| Crystal | Space group | Case | Theory | Calculated band gap [eV] |
|---|---|---|---|---|
| Ir7NiGe4 | C2/m | - | HSE06 | 0.00 |
| Si3As4 | #215 | under uniaxial strain of -4.5% in the [111] direction | PBE0 | 1.32 |
| Ti2Ir3Ni2Al3 | #99 | - | HSE06 | 0.00 |
| ReNb2WSe8 | #187 | - | r2SCAN+rVV10 | 0.00 |
| Mo3GaC2 | #194 | at the lattice parameters of Nb3GaC2 | HSE06 | 0.00 |
| RnF3 | #14 | - | HSE06+D3(BJ) | 4.29 |
| Ba2MgBi2 | #36 | - | PBEsol | 0.49 |
| Zn2LaBiO6 | #148 | [11-20]–[1-100] shear strain: +5.4% | PBEsol | 1.59 |